Computed values

- aqueous cleavage of the Si-H bond of SiH2(NH2)-H (a cluster model of hydrogen-rich nitride or polysilazane) by F⁻, 3 extra explicit H2O, [etchant] = 1 M, associative pathway: ωB97M-V/C-PCM//B3LYP-D4 (remark: this method missed its lab check) Gibbs energy barrier at 25 °C (largest rise from the reactants or any minimum reached first) 62.6 kJ/mol, log10 of the Eyring rate per bond in s⁻¹ (25 °C, 1 mol/L of etchant) 1.8
- 4H-SiC (P63mc), Mg on Si's site next to N on C's site, 4H polytype, charge 0, spin 1/2, on the hexagonal site of C and the quasi-cubic site of Si, about C1 symmetry, nucleus: Mg with 3 C at 2.06 to 2.18 Å and 1 N at 2.07 Å, part of the defect, 2.18 Å from the atom with the most spin: HSE06 (remark: the isotropic part lacks core polarization) principal ²⁵Mg hyperfine value (smallest in size) -1.12 MHz, principal ²⁵Mg hyperfine value (middle in size) 9.02 MHz, principal ²⁵Mg hyperfine value (largest in size) 9.09 MHz
- clean AlN(10-10) slab, Si atom (in H2ISi; bonded to 2 H and I, and to N of the surface) of reacted SiH2I2 (split into H2ISi (on Al and N) and I (on Al)), 1.08 nm⁻² coverage: HSE06 ΔSCF on r2SCAN+rVV10 geometries (remark: not checked against measurements; other products may be lower) core-level Si 2p3/2 binding-energy shift (relative to Si bonded to 2 H and 2 I in gaseous SiH2I2) -1.63 eV
- amorphous multicomponent oxide with In, Ga and Zn cations in a mole ratio of 5:1:3, Ga atom (neighbours O at 1.82, 1.85, 1.85 and 2.00 Å; nearest metal Zn at 2.83 Å; 1.77 Å from the defect) at an O vacancy (charge +2; the missing O was bonded to 1 In, 1 Ga and 1 Zn; nearest metals Ga at 1.8 Å, Zn at 2.1 Å, In at 2.4 Å, Zn at 3.3 Å and In at 3.4 Å): LAK ΔSCF on r2SCAN geometries (remark: not checked against measurements; a learned potential made the glass; without the cell's charged background, about 0.2 eV higher per unit of positive charge) core-level Ga 2p binding-energy shift (relative to its element's mean in the defect-free film) 0.37 eV
- monoclinic HfO2 (P21/c), Al on Hf's site next to Sc on Hf's site, charge -1, spin 1/2, about C1 symmetry, nucleus: Hf with 7 O at 2.04 to 2.25 Å, 6.7 Å from the atom with the most spin: r2SCAN on HSE06 geometries (remark: this charge is never the stable one; the isotropic part lacks core polarization) isotropic ¹⁷⁷Hf hyperfine coupling a 1.76 MHz, axial ¹⁷⁷Hf hyperfine coupling b (A∥ = a + 2b) 0.22 MHz
- zinc-blende SiGe (F-43m), interstitial H next to interstitial O, an ordered alloy, net spin 1 μB at charge 0 and 0 μB at charge -1: r²SCAN (remark: one charge is never the lowest (negative U); this method missed its lab check) transition level above valence band (0/-1) 0.25 eV, transition level below conduction band (0/-1) 0.53 eV
- the aqueous conversion of [Y(HSO4)(H2O)8]²⁺ (tricapped trigonal prismatic, singlet, ligand bound by 1 sulfuryl O, protonated at sulfuryl O) to [Y(HSO4)(H2O)6]²⁺ (dodecahedral, singlet, ligand bound by 2 sulfuryl O, protonated at sulfuryl O), balanced by liquid water; ligand, in any protonation state: sulfate: LC-ωPBE-D3(BJ)/SMD//B3LYP-D4 with no outer waters (remark: not checked against measurements) standard Gibbs energy change at 25 °C -12.4 kJ/mol
- H2O2* → 2 OH* step on Ir(111) bearing an adlayer of 2.9 PF3/nm², A = 1.03 nm²: r2SCAN+rVV10//rev-vdW-DF2 (remark: not checked against measurements) reaction energy (each species adsorbed separately) -2.63 eV